crystal & space group & theory & minimum first-shell distance around Y [angstrom] & d_max from Y to its first coordination shell [angstrom] \\
\hline
Y₆As₅S & C2/m & r2SCAN & 2.880 & 2.898 \\